Calculated properties

Formula & Space group & System & Method & Remark & Result \\
\hline
a shorted capacitor of wurtzite Al0.67Sc0.33N (0001) between Mo(110) electrodes & - & 8 cation planes thick, ordered alloy with zigzag chains of the rarer cation, bcc Mo strained to fit the film, single domain, with In in place of all the outermost cations at its top interface, polarized away from the top interface, planes counted from the interface that the polarization points away from & r2SCAN+rVV10 & not checked against measurements; an interface reacted & out-of-plane polar offset Δz(cation–anion) at cation plane 7 0.49 Å; out-of-plane polar offset Δz(cation–anion) at cation plane 8 0.53 Å \\
rutile SnO2 & - & Zn replacing Sn, charge 0, spin 1, about C2v symmetry, nucleus: Sn with 6 O at 2.01 to 2.14 Å, 2.14 Å from the atom with the most spin, mean of 2 alike & r2SCAN on HSE06 geometries & a lower, rearranged state exists; the isotropic part lacks core polarization & Fermi contact term of the ¹¹⁹Sn hyperfine interaction 82.1 MHz; ¹¹⁹Sn dipolar hyperfine coupling T (A∥ = a_iso + 2T) 2.74 MHz \\
Ru(CH3)Cp(CO)2 adsorbed on Ru(0001) precovered with 10.1 H per nm² & - & surface cell area 1.59 nm² & r2SCAN+rVV10//rev-vdW-DF2 & the same calculation in rev-vdW-DF2 missed its lab check on clean surfaces; the search may have missed a lower arrangement of the layer & E_ads (negative if bound) -2.97 eV \\
amorphous InGaZnO_x (In/Ga/Zn molar ratio 1/2/1) & - & O atom (bonded to 1 In, 2 Ga and 1 Zn; 2.91 Å from the defect) at an O vacancy holding one H (charge -1; as H on metal; the missing O was bonded to 1 In and 2 Ga; nearest metals Ga at 1.9 Å, In at 2.0 Å, Ga at 2.5 Å, Zn at 2.7 Å and In at 3.1 Å) & r²SCAN & such values missed their lab check; a learned potential made the glass; metals trap two of the electrons, and in HSE06 such forms are almost never as stable as charge +1; includes a lasting rearrangement of the glass & ¹⁷O quadrupolar coupling constant C_Q -2.29 MHz; electric field gradient asymmetry parameter 0.42 \\
GaAs(100)-(2×2), ending in As dimers with one H each & - & N atom (in C5H16NSi, which has no bond to the surface; bonded to H, 2 C and Si) of reacted SiMe3(NMe2) (turned into C5H16NSi (with H from the slab, with no bond to the surface)), coverage 0.78 per nm² & PBEsol ΔSCF on r2SCAN+rVV10 geometries & not checked against measurements; other products may be lower & shift in nitrogen 1s binding energy from its value for N bonded to 2 C and one Si in N,N-dimethyltrimethylsilylamine vapour 2.21 eV \\
the reaction AlH(CH3)2* → AlH(CH3)* + CH3* on Al-terminated RuAl(100) precovered with 2.5 (EtCp) per nm² & - & 1.61 nm² cell & rev-vdW-DF2 & this method missed its lab check on clean surfaces' barriers; the layer rearranges into a higher form than its reference, and a lower one may exist; the barrier may be too high, as the path starts above the reactants' lowest state; the search may have missed a lower arrangement of the layer; the barrier may be too low, as DFT didn't follow the whole path & activation barrier relative to the adsorbed reactant 1.57 eV; reverse activation barrier from the separately adsorbed products 1.34 eV \\
aqueous oxidation of the Si-Si bond of Si(NH2)3-SiH3 (a cluster model of silicon-rich nitride) by HO2⁻ & - & stepwise oxidation mechanism, 3 additional explicit waters, etchant concentration 1 mol/L & ωB97M-V/C-PCM//B3LYP-D4 & this method missed its lab check & ΔG‡ at 25 °C (maximum rise in G from the reactants or any prior minimum) 38.2 kJ/mol; log₁₀(k_TST/s⁻¹) per bond (25 °C, [etchant] = 1 M) 6.1 \\
protonolysis reaction SiHCl2F(g) + HF(g) → SiHClF2(g) + HCl(g) & - & - & transition-state theory with Eckart tunneling on ωB97M-V//ωB97X-D3(BJ) & this method missed its lab check on rates & decadic logarithm of the reaction rate constant in cm³ per molecule per second at 100 °C in the high-pressure limit -27.4; decadic logarithm of the reaction rate constant in cm³ per molecule per second at 200 °C in the high-pressure limit -24.4; decadic logarithm of the reaction rate constant in cm³ per molecule per second at 300 °C in the high-pressure limit -22.5; decadic logarithm of the reaction rate constant in cm³ per molecule per second at 400 °C in the high-pressure limit -21.1 \\
intermediate IM1 of aqueous-phase Si-N bond hydrolysis facilitated by H3PO4 in the Si3N4 model cluster Si(OH)3-NHSi(NH2)3 & - & 3 further explicit waters, etchant at 1 mol/L, associative path; at this point: adduct & ωB97M-V/SMD//B3LYP-D4 & - & Si–N(leaving group) Wiberg bond index 0.71; IAO-derived charge of the silicon center 1.83 e; IAO charge on the leaving N -1.19 e \\
bare α-Al2O3(0001) & - & reaction SiH2(NHtBu)2 → SiH2(NHtBu)* + NHtBu* (dissociative adsorption), 1.37 nm² supercell & r2SCAN+rVV10 & other bonds change too & ΔZPE_rxn (separated reactants → product) 0.02 eV \\
dissociation of adsorbed HI into adsorbed H and I on Ir(111) with 13.6 preadsorbed F atoms per nm² & - & surface cell area 1.03 nm² & rev-vdW-DF2 & not checked against measurements; an adsorbed state may be short-lived & ΔE_rxn (species adsorbed separately) -0.55 eV \\
gaseous Rh(MeCp) & - & name: (methylcyclopentadienyl)rhodium & G0W0@ωB97X-D3(BJ)//ωB97X-D3(BJ) & not checked against measurements & ionization energy of occupied level 19, counted from the highest, degenerate levels grouped 17.7 eV; ionization energy of occupied level 20, counted from the highest, degenerate levels grouped 21.1 eV; ionization energy of occupied level 21, counted from the highest, degenerate levels grouped 22.1 eV; ionization energy of occupied level 22, counted from the highest, degenerate levels grouped 23.6 eV; ionization energy of occupied level 23, counted from the highest, degenerate levels grouped 26.5 eV \\
five-coordinate site of ScF3(100) & - & ligand transfer F* + Ga(CH3)3 → CH3* + GaF(CH3)2, which hands CH3 to a top Sc atom (originally bonded to 5 F), 1.62 nm² surface cell & RPBE//r2SCAN+rVV10 & r2SCAN+rVV10 missed its lab check on barriers; a lower path may exist & activation energy Ea, referenced to the adsorbed state 1.29 eV; apparent activation barrier relative to the separated reactants 1.34 eV; reverse reaction barrier with the products still adsorbed 0.24 eV; overall barrier including desorption (largest rise from any state to a later one) 1.59 eV \\
(101) face of alpha-cristobalite SiO2 carrying 4.9 hydroxyls per square nanometre as single silanols & - & surface O atom (bonded to Si, and to Zr of the adsorbate; 0.2 Å below the adsorbate-free surface's top heavy atom) beside the adsorbed product of the step O-Zr(C5H5)(NMe2)2* + O3 → O-Zr(C5H5)(NMe2)(NMeCH2-OOOH)* (earlier: ZrCp(NMe2)3 binds at O-H and loses NMe2 as HNMe2), θ = 0.61 nm⁻² & HSE06 ΔSCF on r2SCAN+rVV10 geometries & its lab check passed, but had no case like this; the product may have lower forms & O 1s CLS relative to the substrate component -1.48 eV \\
gas-phase reaction Ga(OAc)3 → Ga(OAc)2 + OAc & - & - & a collision-limit estimate on PBE0-D3(BJ) & not checked against measurements & log10 of the upper-bound first-order rate constant (s⁻¹) in the high-pressure limit at 200 °C -26.0; log10 of the upper-bound first-order rate constant (s⁻¹) in the high-pressure limit at 300 °C -17.9; log10 of the upper-bound first-order rate constant (s⁻¹) in the high-pressure limit at 400 °C -12.1 \\
HfO2 & No. 29 & Ta–Al complex (Ta(Hf)–Al(Hf)), charge +1, spin 1/2, about C1 symmetry, nucleus: Hf with 7 O at 2.02 to 2.46 Å, 2.46 Å from the atom with the most spin & r2SCAN on HSE06 geometries & the electron may be partly the host's own & spin-up minus spin-down electron count in the atom's Voronoi cell -0.006 electrons \\
clean (110)-oriented AlAs surface & - & neutral N atom on As's site, 1.36 nm² surface cell & r2SCAN+rVV10 & this method missed its lab check & segregation energy, 6th atomic layer → first (top) atomic layer (negative = favourable) -0.51 eV; 6th-to-2nd-layer segregation energy, negative when segregation is favoured -0.37 eV; ΔE_seg from layer 6 to layer 3, negative when the atom prefers layer 3 0.10 eV; fourth-layer segregation energy, referenced to the sixth layer, negative if favourable -0.04 eV \\
the reactant complex of the gas-phase protolysis TaI5 + CH3CH(CH3)OH → Ta(CH3CH(CH3)O)I4 + HI & - & singlet & ωB97M-V//ωB97X-D3(BJ) & not checked against measurements & enthalpy minus the summed enthalpies of the isolated reactants, all at 298 K -91.3 kJ/mol \\
ZnTe & F-43m & interstitial Fe & r2SCAN+rVV10 with HSE06 band edges & a lower state may be missing; spin-orbit coupling matters here, and is left out; less sure for a partly filled d or f shell; the guest may have taken a host atom's site & transition level ε(+1/0) measured from the VBM 1.56 eV; transition level ε(+1/0) measured down from the CBM 0.76 eV; transition level ε(0/-1) measured from the VBM 1.96 eV; transition level ε(0/-1) measured down from the CBM 0.36 eV \\
ordered Mg0.75Cd0.25Te & No. 215 & Mo at an interstitial site, ordered alloy & r2SCAN+rVV10 & the spin is unsure; a lower state may be missing & Mo site-projected magnetic moment inside the PAW augmentation sphere, defect charge +1 3.62 μ_B; Mo site-projected magnetic moment inside the PAW augmentation sphere, defect charge 0 3.15 μ_B \\
one Sc dopant at a first-layer Cu lattice site of the Cu(111) slab & - & - & r2SCAN+rVV10 on rescaled rev-vdW-DF2 geometries & the same calculation in rev-vdW-DF2 missed its lab check on pure metals & formation energy of substitutional Sc on the Cu site (referenced to the elemental solids) -0.70 eV; impurity segregation energy, E(this site) − E(same site type 4.1 Å deep) -0.70 eV \\
VN & No. 187 & migration of the Na interstitial & r²SCAN & a structure wasn't relaxed in its final electronic state & net Bader charge of the Na atom in the transition state 0.67 e; magnetic moment of Na at the transition state 0 μ_B; relaxation volume ΔV_rel at the transition state 15.0 Å3; shortest Na-N interatomic distance at the saddle point 1.83 Å; shortest Na-V interatomic distance at the saddle point 2.19 Å \\
yttrium-doped AlN, hexagonal BN-like polymorph with planarity enforced, 8.33% cation-site doping & - & 0% biaxial strain relative to the wurtzite phase's (0001) plane, one Al44Y4N48 SQS cell & GGA-PBEsol & not checked against measurements & energy difference from the wurtzite film, E − E_film(wurtzite) 366.5 meV per formula unit \\
zinc-blende BN & - & vacancy–C complex (V(N)–C(B)), charge +1, C3v symmetry, atom: the defect's C, with 3 N as neighbours & RPBE at r2SCAN's lattice & - & Einstein frequency along the stiffest axis (all other atoms fixed) 910 1/cm \\